DFT results

r²SCAN+U and HSE06 gives GaAlCrF6 (space group C2) a peak electromechanical coupling k² of the shear thickness mode of 6.4 %, a highest transverse thin-film piezoelectric coefficient e<sub>31</sub>,f of 0.52 C m⁻² and a maximum energy harvesting figure of merit of 2.6 GPa. DFT-r2SCAN gives alpha-Na<sub>2</sub>S<sub>2</sub> (space group P-62m) (remark: signs depend on the cell's orientation) a piezoelectric modulus e<sub>11</sub> of -0.06 C m⁻². r²SCAN and r²SCAN+rVV10 predicts that orthorhombic ScInTe<sub>3</sub> (space group Cmc2<sub>1</sub>) has a max. polar LO freq. of 241 1/cm. DFT-r2SCAN gives orthorhombic BaBe<sub>2</sub>(BO<sub>3</sub>)<sub>2</sub> (space group Fddd) (at 600 K) an upper cut-off frequency enclosing 50% of the integrated spectral thermal conductivity κ(ω) of 93 1/cm and an upper cut-off frequency enclosing 90% of the integrated spectral thermal conductivity κ(ω) of 601 1/cm. r²SCAN+rVV10 predicts that rhombohedral CsYbS<sub>2</sub> (space group R-3m) (remark: without LO-TO splitting) has an ω<sub>max</sub>(Γ) of 270 1/cm. r²SCAN+rVV10 gives trigonal Hf<sub>2</sub>Se<sub>3</sub>S (space group P-3m1) (at 600 K) a median free path of the heat carriers of 41 nm, a median group speed of heat-conducting phonon modes of 2.5 km s⁻¹ and a median phonon lifetime (heat-carrying modes) of 16 ps. r²SCAN with spin–orbit coupling gives free carriers (electrons) in triclinic Ag<sub>3</sub>Cu<sub>3</sub>P<sub>2</sub>S<sub>8</sub> (space group P1) a 900 K Seebeck coefficient when doped to 1e+18 carriers per cubic centimeter of -521 uV/K, a 900 K Seebeck coefficient when doped to 1e+19 carriers per cubic centimeter of -330 uV/K, a 900 K Seebeck coefficient when doped to 1e+20 carriers per cubic centimeter of -179 uV/K and a 900 K Seebeck coefficient when doped to 1e+21 carriers per cubic centimeter of -103 uV/K. DFT-r2SCAN gives tetragonal KAg<sub>2</sub>PS<sub>4</sub> (space group I-42m) an average vibrational frequency of the potassium atoms of 111 1/cm, an average vibrational frequency of the silver atoms of 62 1/cm, an average vibrational frequency of the phosphorus atoms of 396 1/cm and an average vibrational frequency of the sulfur atoms of 237 1/cm. r²SCAN with spin–orbit coupling predicts that CdZnTe2 (space group I-42d) has a number density of carriers of each sign without doping at 900 K of 8e+15 per cm³. DFT-r2SCAN predicts that La2ScCrS6 (space group P21/c) (at 300 K) has a median free path of the heat carriers of 40 nm, a median group speed of heat-conducting phonon modes of 2.6 km s⁻¹ and a median phonon lifetime (heat-carrying modes) of 14 ps. HSE06 with spin–orbit coupling predicts that free carriers (electrons) in trigonal CaZrTeO<sub>6</sub> (space group P-31c) has a 600 K Seebeck coefficient when doped to 1e+18 carriers per cubic centimeter of -637 uV/K, a 600 K Seebeck coefficient when doped to 1e+19 carriers per cubic centimeter of -440 uV/K, a 600 K Seebeck coefficient when doped to 1e+20 carriers per cubic centimeter of -248 uV/K and a 600 K Seebeck coefficient when doped to 1e+21 carriers per cubic centimeter of -78 uV/K. DFT-r2SCAN predicts that YAB (YAl<sub>3</sub>(BO<sub>3</sub>)<sub>4</sub>) (space group R32) has a specific heat capacity at room temperature of 0.725 J g⁻¹ K⁻¹. HSE06 with spin–orbit coupling gives p-type transport in rhombohedral Al<sub>4</sub>C<sub>3</sub> (space group R-3m) a peak thermoelectric power factor per relaxation time at room temperature of 16 ×10¹⁰ W/(m K² s), a peak thermoelectric power factor per relaxation time at 600 K of 33 ×10¹⁰ W/(m K² s) and a peak thermoelectric power factor per relaxation time at 900 K of 51 ×10¹⁰ W/(m K² s). r²SCAN+rVV10 and r²SCAN gives Ag3VSe2S2 (space group Cmm2) a position of the strongest infrared absorption band of 397 1/cm, a highest infrared intensity among the vibrational modes of 226 km/mol, a total infrared intensity of 503 km/mol and a max. polar LO freq. of 408 1/cm. DFT-r2SCAN gives orthorhombic Mg<sub>3</sub>HgS<sub>4</sub> (space group Pmn2<sub>1</sub>) a large-polaron binding energy for holes of 96 meV and an electron polaron binding energy (Fröhlich model) of 41 meV. r²SCAN with spin–orbit coupling predicts that free carriers (electrons) in monoclinic AgInSeS (space group Cc) (remark: The undoped crystal's own electrons and holes change the coefficient by 10 μV/K or more up to 10¹⁸ per cm³ at 900 K, and the second set's often at heavier doping and lower temperature too. Those values hang on the gap, and on giving electrons and holes the same relaxation time. r2SCAN usually makes a gap too narrow. HSE06 gives these bands a gap of 1.22 eV) has a 900 K Seebeck coefficient when doped to 1e+18 carriers per cubic centimeter of -320 uV/K, a 900 K Seebeck coefficient when doped to 1e+19 carriers per cubic centimeter of -186 uV/K and a 900 K Seebeck coefficient when doped to 1e+20 carriers per cubic centimeter of -70 uV/K. r²SCAN with spin–orbit coupling gives free carriers (electrons) in kappa-Ga<sub>2</sub>O<sub>3</sub> (space group Pna2<sub>1</sub>) a 900 K Seebeck coefficient when doped to 1e+18 carriers per cubic centimeter of -464 uV/K, a 900 K Seebeck coefficient when doped to 1e+19 carriers per cubic centimeter of -270 uV/K and a 900 K Seebeck coefficient when doped to 1e+20 carriers per cubic centimeter of -105 uV/K. HSE06 with spin–orbit coupling gives p-type transport in orthorhombic LaYZr<sub>2</sub>O<sub>7</sub> (space group Imma) a 600 K Seebeck coefficient when doped to 1e+18 carriers per cubic centimeter of 789 uV/K, a 600 K Seebeck coefficient when doped to 1e+19 carriers per cubic centimeter of 591 uV/K, a 600 K Seebeck coefficient when doped to 1e+20 carriers per cubic centimeter of 393 uV/K and a 600 K Seebeck coefficient when doped to 1e+21 carriers per cubic centimeter of 196 uV/K. DFT-r2SCAN gives Zn2Sc2O5 (space group R3m) a peak electromechanical coupling k² of the shear thickness mode of 0.1 %, a highest transverse thin-film piezoelectric coefficient e<sub>31</sub>,f of 0.15 C m⁻² and a maximum energy harvesting figure of merit of 0.16 GPa. r²SCAN with spin–orbit coupling predicts that Cs<sub>2</sub>AgBiCl<sub>6</sub> double perovskite (space group Fm-3m) has an intrinsic S at T = 900 K (DOS scattering model) of 623 uV/K. DFT-r2SCAN predicts that rhombohedral Ag<sub>3</sub>SI (space group R3) has a powder d<sub>eff</sub> of 18.3 pm/V, a largest nonlinear optical coefficient d with fundamental and second harmonic polarised in the same direction of 31.6 pm/V and a Miller δ of 0.071 pm/V. r²SCAN+U gives trigonal MgFeIrO<sub>6</sub> (space group P-31c) (at 600 K) an upper cut-off frequency enclosing 50% of the integrated spectral thermal conductivity κ(ω) of 66 1/cm and an upper cut-off frequency enclosing 90% of the integrated spectral thermal conductivity κ(ω) of 238 1/cm. r²SCAN with spin–orbit coupling predicts that YSe2 (space group P21/c) (remark: The undoped crystal's own electrons and holes change the coefficient by 10 μV/K or more up to 10¹⁹ per cm³ at 600 K and up to 10¹⁹ at 900 K, and the second set's often at heavier doping and lower temperature too. Those values hang on the gap, and on giving electrons and holes the same relaxation time. r2SCAN usually makes a gap too narrow. HSE06 gives these bands a gap of 0.54 eV) has an intrinsic Seebeck coefficient along the least conductive principal axis at room temperature of -450 uV/K, an intrinsic Seebeck coefficient along the least conductive principal axis at 600 K of -307 uV/K and an intrinsic Seebeck coefficient along the least conductive principal axis at 900 K of -260 uV/K. HSE06 with spin–orbit coupling gives free carriers (electrons) in monoclinic Li<sub>2</sub>In<sub>2</sub>SiS<sub>6</sub> (space group Cc) a 300 K Seebeck coefficient when doped to 1e+18 carriers per cubic centimeter of -376 uV/K, a 300 K Seebeck coefficient when doped to 1e+19 carriers per cubic centimeter of -188 uV/K and a 300 K Seebeck coefficient when doped to 1e+20 carriers per cubic centimeter of -58 uV/K. DFT-r2SCAN gives orthorhombic Nd<sub>4</sub>O<sub>4</sub>Se<sub>3</sub> (space group Amm2) (at 600 K) an upper cut-off frequency enclosing 50% of the integrated spectral thermal conductivity κ(ω) of 54 1/cm and an upper cut-off frequency enclosing 90% of the integrated spectral thermal conductivity κ(ω) of 316 1/cm. DFT-r2SCAN gives LiYb2Cl5 (space group C2/c) a high-frequency dielectric constant of 3.62, an ionic part of the relative permittivity of 7.92, an optical refractive index of 1.90, a birefringence of 0.023, a below-gap reflectance of 0.097 and a high-frequency polarizability α<sub>∞</sub> of 19.4 Å³ per formula unit. HSE06 with spin–orbit coupling gives p-type transport in tetragonal NH<sub>4</sub>AgMoS<sub>4</sub> (space group I-4) a 900 K Seebeck coefficient when doped to 1e+18 carriers per cubic centimeter of 801 uV/K, a 900 K Seebeck coefficient when doped to 1e+19 carriers per cubic centimeter of 603 uV/K, a 900 K Seebeck coefficient when doped to 1e+20 carriers per cubic centimeter of 405 uV/K and a 900 K Seebeck coefficient when doped to 1e+21 carriers per cubic centimeter of 207 uV/K. DFT-r2SCAN predicts that Zn2Sn2AsP3 (space group C2) has a powder d<sub>eff</sub> of 89.5 pm/V, a largest nonlinear optical coefficient d with fundamental and second harmonic polarised in the same direction of 131 pm/V and a Miller δ of 0.085 pm/V. DFT-r2SCAN gives PdP2 (space group C2/c) (remark: without LO-TO splitting) an ω<sub>max</sub>(Γ) of 462 1/cm. r²SCAN+U predicts that trigonal ScCrTeO<sub>6</sub> (space group P-31c) (at 300 K) has a κ<sub>L</sub> of 14 W m⁻¹ K⁻¹, a lattice thermal conductivity without isotope scattering of 14 W m⁻¹ K⁻¹, a lattice thermal conductivity including grain-boundary scattering (100 nm grains) of 8.1 W m⁻¹ K⁻¹, a thermal diffusivity due to phonons of 5.3 mm²/s, a ρc_v of 2.65 MJ/(m³ K) and a heat-capacity-weighted anharmonic linewidth-to-frequency ratio in percent of 0.85. DFT-r2SCAN gives CuSnF6 (space group P-1) a phonon free energy at 50 K of 52 meV/atom, a phonon free energy at 100 K of 49 meV/atom, a phonon free energy at 200 K of 37 meV/atom, a phonon free energy at 298 K of 15 meV/atom, a phonon free energy at 600 K of -90 meV/atom and a phonon free energy at 1000 K of -287 meV/atom. HSE06 with spin–orbit coupling gives electrons in CaZn2F6 (space group P-31m) a 900 K Seebeck coefficient when doped to 1e+18 carriers per cubic centimeter of -557 uV/K, a 900 K Seebeck coefficient when doped to 1e+19 carriers per cubic centimeter of -360 uV/K and a 900 K Seebeck coefficient when doped to 1e+20 carriers per cubic centimeter of -174 uV/K.